DFT results

crystal	space group	functional	relative permittivity ε_r (electronic contribution, averaged over directions)	n_avg (long-wavelength limit, mean over directions)
Mg2SnO4	#36	r2SCAN+D3(BJ)	3.508	1.873